Simulation summary

MACE-MPA-0 (machine-learned potential) gives Mo7Nb in Im-3m, no. 229 a polycrystalline longitudinal sound velocity of 6.667 km s⁻¹, an aggregate shear-wave velocity VS of 3.292 km s⁻¹ and a ΘD (elastic) of 436.5 K. r²SCAN predicts that L12 Ir3Zr in Pm-3m, no. 221 (under biaxial strain of +1% in the (001) plane) (remark: doubtful: differences from other cells or methods may come from unequal k-meshes, smearings or other settings) has a lowest zone-center optical phonon frequency (negative if imaginary) of 134.1 cm-1.